Within LAK on r²SCAN geometries, an O atom (bonded to 3 Ga at 1.90 to 1.97 Å) in a-InGaZnO4 at a low density of 4.75 g/cm³ (quenched structure 1, no defects) (remark: such values missed their lab check; a learned potential made the glass) is found to have a quadrupole coupling C_Q of ¹⁷O of 4.81 MHz.